{"formula": "ZnAlAsS", "sg": "R3m, #160", "case": "+2% isotropic strain within the (10-10) plane", "xc": "PBEsol", "calculated smallest direct gap [eV]": 0.925}
{"formula": "SiH3Br", "sg": "Cmc21, #36", "case": "external pressure of 3 GPa", "xc": "HSE06+D3", "calculated smallest direct gap [eV]": 5.880}
{"formula": "MgCdHg4Te6", "sg": "P3m1", "xc": "r²SCAN", "remark": "doubtful: the gap is so narrow that the bands may be crossed or inverted", "calculated smallest direct gap [eV]": 0.041}
{"formula": "Y2O2Te", "sg": "I4/mmm", "case": "-1.6% biaxial strain in the (110) plane", "xc": "MN15-L", "calculated smallest direct gap [eV]": 2.553}
{"formula": "B3N2P", "sg": "C222", "xc": "HSE06", "calculated smallest direct gap [eV]": 2.410}
{"formula": "HfPb2GeO8", "sg": "Immm, #71", "case": "at the lattice parameters of HfSn2GeO8", "xc": "LAK", "calculated smallest direct gap [eV]": 1.680}
{"formula": "2H-YCuO2", "sg": "P63/mmc, #194", "xc": "r²SCAN", "calculated smallest direct gap [eV]": 3.058}
{"formula": "Zr3GeO8", "sg": "I-42m, #121", "case": "+1.5% shear, axes [001] and [110]", "xc": "MS0", "calculated smallest direct gap [eV]": 4.808}
{"formula": "Mg3CdO4", "sg": "Pmmm, #47", "xc": "LDA", "calculated smallest direct gap [eV]": 2.868}
{"formula": "LiZnP", "sg": "F-43m", "case": "-1% biaxial strain in the (111) plane", "xc": "HSE06", "calculated smallest direct gap [eV]": 2.578}
{"formula": "TiO2", "sg": "Pca21", "case": "on the lattice of HfO2", "experimental value": "unstrained TiO2 (anatase, I41/amd): smallest direct gap 3.5 eV", "xc": "HSE06", "calculated smallest direct gap [eV]": 3.613}
{"formula": "Mg2ZnAs2", "sg": "P3m1, #156", "case": "-1.5% isotropic strain within the (0001) plane", "xc": "HSE06", "calculated smallest direct gap [eV]": 1.689}